α-quartz SiO2 (P3221), B on Si's site next to Hf on Si's site, charge 0, spin 1/2, about C1 symmetry, nucleus: Si with 4 O at 1.60 to 1.62 Å, 3.35 Å from the atom with the most spin by PBEsol on HSE06 geometries -> local spin population from Voronoi analysis 0.000 electrons
HCOOH(ads) on Ru(0001) with an initial acetylacetonate coverage of 2.5 per nm², 1.59 nm² cell, acac: acetylacetonate by optB88-vdW//rev-vdW-DF2 (remark: the same calculation in rev-vdW-DF2 missed its lab check on clean surfaces) -> binding energy to the surface (negative if bound) -0.75 eV
amorphous In-Zn oxide (In:Zn = 1:5), O atom (neighbours Zn at 1.97 Å (which has 4 O), In at 2.06 Å (4 O), In at 2.10 Å (5 O); 2.43 Å from the defect) at an O vacancy holding one H (charge +1; as H on metal; the missing O was bonded to 2 In and 2 Zn; nearest metals Zn at 1.9 Å, In at 2.2 Å, In at 2.4 Å, Zn at 2.7 Å and Zn at 3.6 Å) by r²SCAN (remark: not checked against measurements; a learned potential made the glass; without the cell's charged background, about 0.2 eV higher per unit of positive charge; with the core hole its sign may differ) -> ΔEB(O 1s, initial state) with respect to the pristine-film O average 0.38 eV, change in the atom's initial-state O 1s binding energy on introducing the defect 0.31 eV
amorphous In-Zn-O with In:Zn = 1:3, Zn atom (bonded to 4 O and 1 H; to 4 O without the defect; 1.89 Å from the defect) at an O vacancy holding two H (charge 0; as two H on metals; the missing O was bonded to 4 Zn; nearest metals Zn at 1.7 Å, Zn at 2.0 Å, Zn at 2.5 Å, Zn at 3.1 Å and Zn at 3.4 Å) by LAK on r²SCAN geometries (remark: such values missed their lab check; a learned potential made the glass; includes a lasting rearrangement of the glass) -> ⁶⁷Zn quadrupole coupling C_Q (eQV_zz/h) 9.3 MHz
2H-AlN, defect pair of C incorporated on the N sublattice and Sc incorporated on the Al sublattice, charge 0, spin 1/2, about C3v symmetry, nucleus: N with 4 Al at 1.88 to 1.90 Å, 3.16 Å from the atom with the most spin, mean of 6 alike by PBEsol on HSE06 geometries -> isotropic ¹⁴N hfcc -0.37 MHz, nitrogen-14 anisotropic hyperfine parameter (A∥ − a)/2 0.12 MHz, ¹⁴N NQCC -0.28 MHz, local spin population from Voronoi analysis 0.000 electrons
reaction Al(CH3)3* → Al(CH3)2* + CH3* on Al/Ni-terminated NiAl(110) precovered with 2.4 dmap per nm², 1.64 nm² cell, dmap: 1-dimethylamino-2-propoxide by RPBE//rev-vdW-DF2 (remark: the layer has a lower arrangement that the search missed; the saddle has no imaginary mode on a rigid slab; any barrier to entering the layer is left out) -> transition-state energy relative to the gas-phase reactant 1.27 eV
clean Ge(001) 2×1, reaction B(CH3)3(g) → B(CH3)2* + CH3* (dissociative adsorption; the two halves go to the two atoms of one dimer) at whichever two nearby dimer atoms give the lowest path (bare Ge and bare Ge), periodic surface cell, 2.56 nm² by transition-state theory on rev-vdW-DF2//r²SCAN+rVV10 (remark: r2SCAN+rVV10 missed its lab check on barriers) -> log10 of the reaction rate per free site in s⁻¹ from the gas at 1 Torr and 300 °C -2.4, log10 of the reaction rate per free site in s⁻¹ from the gas at 1 Torr and 400 °C -2.0, log10 of the reaction rate per free site in s⁻¹ from the gas at 1 Torr and 500 °C -1.7, log10 k (s⁻¹) for barrier crossing from the adsorbed state, 300 °C 6.2, log10 k (s⁻¹) for barrier crossing from the adsorbed state, 400 °C 7.1, log10 k (s⁻¹) for barrier crossing from the adsorbed state, 500 °C 7.8
amorphous In-Ga-O with In:Ga = 1:5, O atom (neighbours Ga at 1.88 Å (which has 5 O), In at 2.01 Å (4 O), In at 2.09 Å (6 O)), melt-quench model no. 7, without defects, 1 eV smearing, energy calibration from the experimental ZnO peak position by r²SCAN with a full core hole (remark: such values missed their lab check; a learned potential made the glass) -> photon energy of the 5th of 5 absorption maxima at the oxygen K edge 546.4 eV
reaction Rh(acac)* + O* → Rh* + CH3C(O)2CHC(CH3)O* on Rh(100), acac: acetylacetonate by rev-vdW-DF2 -> dTS(Rh-O), breaking bond 2.81 angstrom, C-O bond length in the transition state (forming bond) 1.95 angstrom, transition-state imaginary-mode wavenumber with immobile slab atoms, sign dropped 237 cm-1, net QTAIM charge on the adsorbate in the transition state -1.24 e, zero-point energy correction to the forward activation energy 0.03 eV
Zn2SnO4 (P4122), Er on Sn's site by HSE06 (remark: not checked against measurements) -> highest stable charge q 1 e, lowest value of q among the stable charge states -1 e
reaction CuI* + H* → Cu* + HI* on Al/Cu-terminated θ-CuAl2(101) by harmonic transition-state theory on optB88-vdW//rev-vdW-DF2 (remark: the same calculation in rev-vdW-DF2 missed its lab check on barriers; only an estimate, as no saddle converged) -> log10(kf/s⁻¹) at 200 °C, per site at unit coverages -4.6, log10(kf/s⁻¹) at 300 °C, per site at unit coverages -1.5, log10(kf/s⁻¹) at 400 °C, per site at unit coverages 0.6, common logarithm of the rate constant of the back reaction in s⁻¹ per site, at 300 °C and unit coverages 11.2
reaction Co(tmeda)Cl2* → Co(tmeda)Cl* + Cl* on Co/Si-terminated CoSi(100) precovered with 2.6 N(CH3)2 per nm², 1.56 nm² cell, tmeda: tetramethylethylenediamine by harmonic transition-state theory on rev-vdW-DF2 (remark: this method missed its lab check on clean surfaces' barriers; an adsorbed state may be short-lived; no saddle was found on the path; may be too fast, as any rise to the separated fragments isn't counted) -> log10 kf(200 °C) in s⁻¹ 13.0, log10 kf(300 °C) in s⁻¹ 13.1, log10 kf(400 °C) in s⁻¹ 13.1
amorphous In-Ga-Zn oxide (In:Ga:Zn = 1:3:2), Zn atom (bonded to 4 O; 3.95 Å from the defect) at an O vacancy (charge 0; the missing O was bonded to 1 In, 2 Ga and 1 Zn; nearest metals In at 1.6 Å, Ga at 2.0 Å, Zn at 2.1 Å, Ga at 2.2 Å and Zn at 3.6 Å) by r²SCAN (remark: such values missed their lab check; a learned potential made the glass) -> ⁶⁷Zn quadrupole coupling C_Q (eQV_zz/h) 40.6 MHz, asymmetry parameter of the nuclear quadrupole interaction 0.21
Si3H8* → SiH3SiH2* + SiH3* step on Si-terminated tetragonal-phase MoSi2(112) at an Cl pre-coverage of 8.1 nm⁻², cell cross-section 1.24 nm^2 by optB88-vdW//rev-vdW-DF2 (remark: the same calculation in rev-vdW-DF2 missed its lab check on clean surfaces' barriers; the surface itself rearranges; the layer rearranges into a higher form than its reference, and a lower one may exist; the layer has a lower arrangement that the search missed; may include a further rebuilding of the surface; DFT didn't follow the whole path) -> ETS − E(separately adsorbed products) 2.12 eV
P42/mnm SnO2 with [Mn_Sn] = 1.1×10²¹ cm⁻³ (4.17% of Sn sites), periodically doped with neutral impurities, r2SCAN cell parameters from before doping, excluding SOC by r²SCAN (remark: not checked against measurements) -> average energy of the majority-spin Mn d-derived valence-band level, referenced to the valence band maximum -0.39 eV, bottom of the majority-spin Mn d level in the valence band (above the valence band edge) -0.51 eV, maximum energy of the majority-spin Mn d level in the valence band, relative to the valence band maximum -0.33 eV, filling of the majority-spin Mn d level in the valence band 100 %, share on Mn of the majority-spin Mn d level in the valence band 28 %
4H-SiC (P63mc), P on C's site next to P on Si's site, 4H polytype, charge +1, spin 1/2, on the hexagonal site of C and the quasi-cubic site of Si, about Cs symmetry, nucleus: Si with 4 C at 1.87 to 1.91 Å, 3.11 Å from the atom with the most spin, mean of 2 alike by PBEsol on HSE06 geometries (remark: this charge is never the stable one; rough, as it's sensitive to the k-mesh; the isotropic part lacks core polarization) -> ²⁹Si Fermi contact term -19.5 MHz, anisotropic HF interaction constant b for ²⁹Si (defined by A∥ = a + 2b) -1.16 MHz
H-terminated Si(111) (one H per surface Si) after addition of 1.7 HF per nm², recoil ejection of Si(SiH)F2 from the surface, COM kick to Si(SiH)F2 along the outward normal, E_recoil = 24.88 eV, 3 Si-Si bonds to slab, group's Si at depth 2.98 Å from topmost atom, A_cell = 1.15 nm², T = 0 K, one run by r²SCAN molecular dynamics -> atomic-sphere magnetic moment of the Si(SiH)F2 group at t = 7.59 fs 0.00 μB, atomic-sphere magnetic moment of the Si(SiH)F2 group at t = 15.17 fs 0.00 μB, atomic-sphere magnetic moment of the Si(SiH)F2 group at t = 22.83 fs 0.00 μB, atomic-sphere magnetic moment of the Si(SiH)F2 group at t = 30.54 fs 0.00 μB, atomic-sphere magnetic moment of the Si(SiH)F2 group at t = 39.55 fs 0.50 μB, atomic-sphere magnetic moment of the Si(SiH)F2 group at t = 48.66 fs 0.43 μB
wurtzite GaN (P63mc), defect pair of B incorporated on the Ga sublattice and Li incorporated on the Ga sublattice, charge -1, C1 symmetry, local vibrational mode: the 5th highest of 9, in a phonon gap by r²SCAN (remark: its lab check passed, but had no case like this) -> harm. freq. 446 cm-1, harmonic vibrational frequency with the defect's ¹¹B replaced by ¹⁰B 450 cm-1
wurtzite AlN alloyed with B and La at 12.5% and 12.5% of the cation sites, respectively, cell relaxed to zero stress, single Al36B6La6N48 SQS, lowest-energy polarization inversion path found with no imposed uniformity, 48 f.u. by HSE06 on r²SCAN+rVV10 geometries (remark: not checked against measurements) -> ferroelectric switching energy barrier 25.4 meV per formula unit
(10-14) surface of FeCl2, reaction Fe* + Cl* + CH4(g) → Fe(CH3)* + HCl(g) at a top Fe atom (originally bonded to 5 Cl), 1.50 nm^2 surface supercell by rev-vdW-DF2//r²SCAN+rVV10 (remark: not checked against measurements; its electronic state is in doubt) -> energy of reaction for ligand uptake 2.37 eV
HfO2 (Pca21), N on O's site next to Zr on Hf's site, charge +3, at a 3-fold site of O, C1 symmetry, local vibrational mode: the highest of 2, mainly a stretch of O-N by RPBE at r²SCAN's lattice (remark: its lab check passed, but had no case like this) -> harm. freq. 912 cm-1
surface-hydroxylated m-ZrO2(001) (7.5 OH_br/nm²), surface Zr atom (bonded to 6 O, and to O of the adsorbate; 1.0 Å below the adsorbate-free surface's top heavy atom) beside the adsorbed product of the step O-H* + AlMe2(OiPr) → O-AlMe(OiPr)* + CH4, 0.93 nm⁻² coverage by r²SCAN ΔSCF on r²SCAN+rVV10 geometries (remark: its lab check passed, but had no case like this; its calibration, in a metal, may not carry over; the product may have lower forms; less sure for a transition metal in a compound) -> Zr 3d5/2 core ionization energy (relative to the vacuum level of the surface with no adsorbate, calibrated using one experimental peak) 186.54 eV
reaction Ni(CH3N(CH3)CH2CHN(CH3)CH3)* → Ni* + CH3N(CH3)CH2CHN(CH3)CH3* on Ni/Si-terminated NiSi(010) (axes b < a < c) by r²SCAN+rVV10//rev-vdW-DF2 (remark: the same calculation in rev-vdW-DF2 missed its lab check) -> activation barrier relative to the adsorbed reactant 1.01 eV
hydroxyl-terminated α-Al2O3(0001) at a bridging OH coverage of 15.3 nm⁻², Ti atom (bonded to 4 O, and to O of the surface) of intact adsorbed Ti(OEt)4, 0.73 nm⁻² coverage by r²SCAN ΔSCF on r²SCAN+rVV10 geometries (remark: not checked against measurements; less sure, as electrons probably drifted into a level that the hole pulls down; less sure for a transition metal in a compound) -> core-level Ti 2p3/2 binding-energy shift (relative to Ti bonded to 4 O in gaseous Ti(OEt)4) -0.31 eV, final-state (screening) part of the Ti 2p3/2 shift (relative to Ti bonded to 4 O in gaseous Ti(OEt)4) -1.04 eV